Calculations on an O atom (bonded to 1 Ga and 3 Zn at 1.88 to 2.19 Å) in amorphous In-Ga-Zn-O (In:Ga:Zn = 1:3:6) (sample 3, generated by quenching, no defect introduced) with r2SCAN with semicore states (remark: such values missed their lab check; a learned potential made the glass) yield a ¹⁷O quadrupole coupling C_Q (eQV_zz/h) of 2.52 MHz.

Calculations on an O atom (bonded to 1 In, 1 Ga and 1 Zn; 2.65 Å from the defect) at an O vacancy (charge 0; the missing O was bonded to 1 In, 1 Ga and 1 Zn; nearest metals In at 1.6 Å, Ga at 1.7 Å, Zn at 1.8 Å, In at 3.7 Å and Zn at 4.0 Å) in low-density non-crystalline InGaZnO4 (mass density 4.75 g/cm³) with DFT-r2SCAN (remark: such values missed their lab check; a learned potential made the glass) yield a ¹⁷O quadrupole coupling C_Q (eQV_zz/h) of 5.45 MHz and an asymmetry parameter η of the electric field gradient tensor of 0.16.

With LAK on r2SCAN geometries, we obtain for an O atom (bonded to 1 In, 1 Ga and 1 Zn; 3.53 Å from the defect) at an O vacancy holding two H (charge +2; as one H on metal and a hydroxyl; the missing O was bonded to 1 In, 2 Ga and 1 Zn; nearest metals Zn at 1.8 Å, In at 2.0 Å, Ga at 2.4 Å, Ga at 2.8 Å and Ga at 3.2 Å) in amorphous In-Ga-Zn-O (In:Ga:Zn = 1:2:1) (remark: such values missed their lab check; a learned potential made the glass; includes a lasting rearrangement of the glass) a ¹⁷O quadrupole coupling C_Q (eQV_zz/h) of 5.47 MHz.

With LAK on r2SCAN geometries, we obtain for an O atom (bonded to 2 In and 2 Ga at 1.94 to 2.41 Å) in non-crystalline In-Ga oxide of metal composition In:Ga = 1:5 (sample 1, generated by quenching, no defect introduced) (remark: such values missed their lab check; a learned potential made the glass) a ¹⁷O quadrupole coupling C_Q (eQV_zz/h) of -1.40 MHz.

With LAK on r2SCAN geometries, we obtain for an O atom (bonded to 1 In and 2 Ga; 2.87 Å from the defect) at an O vacancy holding two H (charge +2; as one H on metal and a hydroxyl; the missing O was bonded to 4 Ga; nearest metals Ga at 1.8 Å, Ga at 2.0 Å, Ga at 2.2 Å, Ga at 2.2 Å and Ga at 3.3 Å) in amorphous In-Ga oxide (In:Ga = 1:2) (remark: such values missed their lab check; a learned potential made the glass) a ¹⁷O quadrupole coupling C_Q (eQV_zz/h) of 4.63 MHz.

With DFT-r2SCAN, we obtain for an O atom (bonded to 3 In and 1 Zn; 2.85 Å from the defect) at an O vacancy holding one H (charge +1; as H on metal; the missing O was bonded to 2 In, 1 Ga and 1 Zn; nearest metals Zn at 1.9 Å, In at 2.2 Å, Ga at 2.4 Å, In at 2.6 Å and Zn at 3.1 Å) in amorphous In-Ga-Zn oxide (In:Ga:Zn = 2:1:2) (remark: such values missed their lab check; a learned potential made the glass) a ¹⁷O quadrupole coupling C_Q (eQV_zz/h) of 3.04 MHz and an asymmetry parameter η of the electric field gradient tensor of 0.39.

With LAK on r2SCAN geometries, we obtain for an O atom (neighbours Zn at 2.06 Å (which has 3 O), Zn at 2.08 Å (4 O), Zn at 2.09 Å (5 O), In at 2.14 Å (5 O); 2.6 Å from the defect) at an O vacancy holding one H (charge +1; as H on metal; the missing O was bonded to 1 In and 3 Zn; nearest metals Zn at 2.0 Å, Zn at 2.0 Å, In at 2.4 Å, Zn at 2.4 Å and Zn at 3.2 Å) in non-crystalline In-Zn oxide of metal composition In:Zn = 1:3 (remark: such values missed their lab check; a learned potential made the glass) a ¹⁷O quadrupole coupling C_Q (eQV_zz/h) of 4.79 MHz and an asymmetry parameter η of the electric field gradient tensor of 0.54.

Calculations on an O atom (bonded to 2 In and 2 Zn at 1.97 to 2.21 Å) in amorphous In-Ga-Zn oxide (In:Ga:Zn = 4:1:1) (defect-free, quenched sample 4) with DFT-r2SCAN (remark: such values missed their lab check; a learned potential made the glass) yield a ¹⁷O quadrupole coupling C_Q (eQV_zz/h) of 1.98 MHz and an asymmetry parameter η of the electric field gradient tensor of 0.62.

Calculations on an O atom (bonded to 1 In, 1 Ga and 2 Zn; 3.91 Å from the defect) at an O vacancy (charge 0; the missing O was bonded to 2 In, 1 Ga and 1 Zn; nearest metals Ga at 1.5 Å, In at 1.9 Å, Zn at 2.0 Å, In at 2.6 Å and Ga at 3.0 Å) in amorphous In-Ga-Zn oxide (In:Ga:Zn = 3:1:2) with HSE06 on r2SCAN geometries (remark: such values missed their lab check; a learned potential made the glass) yield a ¹⁷O quadrupole coupling C_Q (eQV_zz/h) of 3.68 MHz.

Calculations on an O atom (bonded to 2 In, 1 Ga and 1 Zn; 2.84 Å from the defect) at an O vacancy holding two H (charge 0; as two H on metals; the missing O was bonded to 2 In, 1 Ga and 1 Zn; nearest metals Ga at 2.2 Å, Zn at 2.2 Å, In at 2.2 Å, In at 2.3 Å and In at 3.6 Å) in amorphous In-Ga-Zn-O (In:Ga:Zn = 10:1:1) with DFT-r2SCAN (remark: such values missed their lab check; a learned potential made the glass) yield a ¹⁷O quadrupole coupling C_Q (eQV_zz/h) of 2.96 MHz and an asymmetry parameter η of the electric field gradient tensor of 0.19.

With r2SCAN with semicore states, we obtain for an O atom (bonded to 1 In, 1 Ga and 1 Zn at 1.82 to 2.03 Å) in amorphous In-Ga-Zn oxide (In:Ga:Zn = 4:2:3) (defect-free, quenched sample 4) (remark: such values missed their lab check; a learned potential made the glass) a ¹⁷O quadrupole coupling C_Q (eQV_zz/h) of 4.44 MHz.

Calculations on an O atom (bonded to 2 In, 1 Ga and 1 Zn at 1.89 to 2.39 Å) in amorphous In-Ga-Zn-O (In:Ga:Zn = 3:1:1) (sample 1, generated by quenching, no defect introduced) with HSE06 on r2SCAN geometries (remark: such values missed their lab check; a learned potential made the glass) yield a ¹⁷O quadrupole coupling C_Q (eQV_zz/h) of -3.56 MHz.

With HSE06 on r2SCAN geometries, we obtain for an O atom (neighbours In at 1.97 Å (which has 5 O), In at 2.08 Å (6 O), In at 2.12 Å (6 O); 3.8 Å from the defect) at an O vacancy (charge +2; the missing O was bonded to 3 In and 1 Zn; nearest metals In at 2.1 Å, Zn at 2.5 Å, In at 2.6 Å, In at 2.6 Å and In at 3.5 Å) in non-crystalline In-Zn oxide of metal composition In:Zn = 1:1 (remark: such values missed their lab check; a learned potential made the glass; includes a lasting rearrangement of the glass) a ¹⁷O quadrupole coupling C_Q (eQV_zz/h) of 6.73 MHz and an asymmetry parameter η of the electric field gradient tensor of 0.43.

With LAK on r2SCAN geometries, we obtain for an O atom (bonded to 2 In and 1 Ga; 3.12 Å from the defect) at an O vacancy (charge 0; the missing O was bonded to 3 In and 1 Ga; nearest metals Ga at 1.7 Å, In at 2.0 Å, In at 2.5 Å, In at 2.7 Å and In at 3.2 Å) in amorphous In-Ga oxide (In:Ga = 1:1) (remark: such values missed their lab check; a learned potential made the glass; it may ionize in a larger cell) a ¹⁷O quadrupole coupling C_Q (eQV_zz/h) of 5.27 MHz.

Calculations on an O atom (bonded to 1 Ga and 2 Zn at 1.84 to 2.01 Å) in amorphous Ga-Zn oxide (Ga:Zn = 2:1) (defect-free, quenched sample 2) with LAK on r2SCAN geometries (remark: such values missed their lab check; a learned potential made the glass) yield a ¹⁷O quadrupole coupling C_Q (eQV_zz/h) of 4.31 MHz.

Calculations on an O atom (bonded to 1 In and 3 Zn at 1.99 to 2.11 Å) in amorphous In-Ga-Zn-O (In:Ga:Zn = 1:3:2) (sample 5, generated by quenching, no defect introduced) with DFT-r2SCAN (remark: such values missed their lab check; a learned potential made the glass) yield a ¹⁷O quadrupole coupling C_Q (eQV_zz/h) of -2.62 MHz and an asymmetry parameter η of the electric field gradient tensor of 0.53.

Calculations on an O atom (bonded to 1 In, 1 Ga and 2 Zn; 2.56 Å from the defect) at an O vacancy holding one H (charge -1; as H on metal; the missing O was bonded to 2 In and 2 Zn; nearest metals In at 1.7 Å, Zn at 1.9 Å, Zn at 2.0 Å, Zn at 2.6 Å and Zn at 3.3 Å) in amorphous In-Ga-Zn-O (In:Ga:Zn = 1:1:2) with LAK on r2SCAN geometries (remark: such values missed their lab check; a learned potential made the glass; it may ionize in a larger cell; metals trap two of the electrons, and in HSE06 such forms are almost never as stable as charge +1; includes a lasting rearrangement of the glass) yield a ¹⁷O quadrupole coupling C_Q (eQV_zz/h) of 2.07 MHz.

Calculations on an O atom (bonded to 2 In and 1 Ga; 2.99 Å from the defect) at interstitial H (charge -1; as H on metal; nearest metals In at 1.9 Å, In at 2.0 Å, Ga at 2.8 Å, Ga at 3.2 Å and In at 3.4 Å) in non-crystalline In-Ga oxide of metal composition In:Ga = 3:1 with HSE06 on r2SCAN geometries (remark: such values missed their lab check; a learned potential made the glass; usually not the lowest form at this charge) yield a ¹⁷O quadrupole coupling C_Q (eQV_zz/h) of 5.88 MHz.

With HSE06 on r2SCAN geometries, we obtain for an O atom (bonded to 3 In; 3.70 Å from the defect) at an O vacancy (charge +2; the missing O was bonded to 3 In; nearest metals In at 2.1 Å, In at 2.6 Å, In at 3.4 Å, In at 3.5 Å and In at 3.5 Å) in non-crystalline In-Zn oxide of metal composition In:Zn = 2:1 (remark: such values missed their lab check; a learned potential made the glass; the sign means little, as η is near 1) a ¹⁷O quadrupole coupling C_Q (eQV_zz/h) of 5.24 MHz.

With HSE06 on r2SCAN geometries, we obtain for an O atom (bonded to 1 Ga and 2 Zn; 3.55 Å from the defect) at an O vacancy holding one H (charge +1; as H on metal; the missing O was bonded to 2 Ga and 2 Zn; nearest metals Ga at 1.7 Å, Zn at 2.5 Å, Zn at 2.7 Å, Zn at 3.4 Å and Ga at 3.6 Å) in non-crystalline Ga-Zn oxide of metal composition Ga:Zn = 1:2 (remark: such values missed their lab check; a learned potential made the glass; includes a lasting rearrangement of the glass) a ¹⁷O quadrupole coupling C_Q (eQV_zz/h) of 5.72 MHz.

With DFT-r2SCAN, we obtain for an O atom (bonded to 3 Ga; 2.93 Å from the defect) at an O vacancy holding two H (charge +2; as one H on metal and a hydroxyl; the missing O was bonded to 3 Ga; nearest metals Ga at 1.8 Å, Ga at 1.9 Å, Ga at 2.4 Å, Ga at 3.1 Å and Ga at 3.5 Å) in a-Ga2O3 (remark: such values missed their lab check; a learned potential made the glass) a ¹⁷O quadrupole coupling C_Q (eQV_zz/h) of 5.24 MHz and an asymmetry parameter η of the electric field gradient tensor of 0.30.

Calculations on an O atom (bonded to 2 In, 1 Ga and 1 Zn at 1.94 to 2.24 Å) (the 2nd highest in coupling of 3 such) in amorphous In-Ga-Zn-O (In:Ga:Zn = 2:2:1) (sample 1, generated by quenching, no defect introduced) with LAK on r2SCAN geometries (remark: such values missed their lab check; a learned potential made the glass) yield a ¹⁷O quadrupole coupling C_Q (eQV_zz/h) of 1.75 MHz.

Calculations on an O atom (bonded to 2 Ga and 1 Zn at 1.85 to 2.00 Å) in amorphous In-Ga-Zn-O (In:Ga:Zn = 1:4:1) (sample 2, generated by quenching, no defect introduced) with DFT-r2SCAN (remark: such values missed their lab check; a learned potential made the glass) yield a ¹⁷O quadrupole coupling C_Q (eQV_zz/h) of 3.78 MHz and an asymmetry parameter η of the electric field gradient tensor of 0.06.

With HSE06 on r2SCAN geometries, we obtain for an O atom (bonded to 2 In and 1 Ga; 3.47 Å from the defect) at an O vacancy holding one H (charge -1; as H on metal; the missing O was bonded to 2 In and 1 Ga; nearest metals Ga at 1.5 Å, In at 1.7 Å, In at 2.3 Å, Ga at 3.8 Å and In at 3.9 Å) in amorphous In-Ga-Zn-O (In:Ga:Zn = 2:1:1) (remark: such values missed their lab check; a learned potential made the glass; metals trap two of the electrons, and in HSE06 such forms are almost never as stable as charge +1) a ¹⁷O quadrupole coupling C_Q (eQV_zz/h) of 5.59 MHz.

Calculations on an O atom (bonded to 4 In; to 3 In without the defect; 2.20 Å from the defect) at an O vacancy holding one H (charge +1; as H on metal; the missing O was bonded to 4 In; nearest metals In at 2.2 Å, In at 2.3 Å, In at 2.5 Å, In at 2.7 Å and Zn at 2.9 Å) in non-crystalline In-Zn oxide of metal composition In:Zn = 5:1 with HSE06 on r2SCAN geometries (remark: such values missed their lab check; a learned potential made the glass; the sign means little, as η is near 1) yield a ¹⁷O quadrupole coupling C_Q (eQV_zz/h) of -0.79 MHz.

With DFT-r2SCAN, we obtain for an O atom (bonded to 3 In; 3.27 Å from the defect) at an O vacancy (charge 0; the missing O was bonded to 3 In and 1 Zn; nearest metals In at 1.7 Å, In at 1.8 Å, In at 2.7 Å, Zn at 2.7 Å and In at 3.6 Å) in amorphous In-Ga-Zn oxide (In:Ga:Zn = 5:1:3) (remark: such values missed their lab check; a learned potential made the glass) a ¹⁷O quadrupole coupling C_Q (eQV_zz/h) of 4.52 MHz and an asymmetry parameter η of the electric field gradient tensor of 0.66.

Calculations on an O atom (bonded to 1 In and 3 Zn; 3.44 Å from the defect) at interstitial H (charge +1; as a hydroxyl; nearest metals Zn at 2.5 Å, Zn at 2.5 Å, Zn at 2.6 Å, Zn at 2.7 Å and Ga at 3.2 Å) in amorphous In-Ga-Zn oxide (In:Ga:Zn = 1:1:4) with HSE06 on r2SCAN geometries (remark: such values missed their lab check; a learned potential made the glass; the sign means little, as η is near 1) yield a ¹⁷O quadrupole coupling C_Q (eQV_zz/h) of 2.78 MHz.

Calculations on an O atom (bonded to 1 In and 3 Zn; 2.39 Å from the defect) at an O vacancy (charge +2; the missing O was bonded to 4 Zn; nearest metals Zn at 1.9 Å, Zn at 2.3 Å, Zn at 2.3 Å, Zn at 2.6 Å and Zn at 3.1 Å) in amorphous In-Zn oxide (In:Zn = 1:5) with DFT-r2SCAN (remark: such values missed their lab check; a learned potential made the glass) yield a ¹⁷O quadrupole coupling C_Q (eQV_zz/h) of 1.42 MHz and an asymmetry parameter η of the electric field gradient tensor of 0.52.

With r2SCAN with semicore states, we obtain for an O atom (bonded to 1 In and 2 Zn at 1.90 to 2.10 Å) in non-crystalline In-Zn oxide of metal composition In:Zn = 1:2 (sample 1, generated by quenching, no defect introduced) (remark: such values missed their lab check; a learned potential made the glass) a ¹⁷O quadrupole coupling C_Q (eQV_zz/h) of 3.56 MHz.

With DFT-r2SCAN, we obtain for an O atom (bonded to 2 Ga and 1 Zn; to 1 In, 2 Ga and 1 Zn without the defect; 2.34 Å from the defect) at an O vacancy (charge 0; the missing O was bonded to 2 In and 2 Ga; nearest metals In at 2.1 Å, In at 2.1 Å, Ga at 2.1 Å, Ga at 2.4 Å and In at 3.5 Å) in amorphous In-Ga-Zn-O (In:Ga:Zn = 3:2:1) (remark: such values missed their lab check; a learned potential made the glass) a ¹⁷O quadrupole coupling C_Q (eQV_zz/h) of 3.81 MHz and an asymmetry parameter η of the electric field gradient tensor of 0.39.

Calculations on an O atom (bonded to 3 In and 1 Zn at 2.08 to 2.35 Å) in amorphous In-Ga-Zn oxide (In:Ga:Zn = 5:1:6) (defect-free, quenched sample 1) with HSE06 on r2SCAN geometries (remark: such values missed their lab check; a learned potential made the glass) yield a ¹⁷O quadrupole coupling C_Q (eQV_zz/h) of 3.70 MHz.

Calculations on an O atom (bonded to 3 In; 3.30 Å from the defect) at an O vacancy (charge +2; the missing O was bonded to 4 In; nearest metals In at 2.2 Å, In at 2.5 Å, In at 2.9 Å, In at 3.0 Å and In at 3.6 Å) in amorphous In2O3 with LAK on r2SCAN geometries (remark: such values missed their lab check; a learned potential made the glass) yield a ¹⁷O quadrupole coupling C_Q (eQV_zz/h) of 5.37 MHz.